Calculated properties

Compound	Space group	Method	Result
Sr2Pt3Sb4	P-4m2	PET-OMat-S (machine-learned potential)	mean atomic volume 26.3 Å^3/atom
Cl$_{5}$FNa$_{2}$Tc	I4mm	WC	computed bandgap 0.00 eV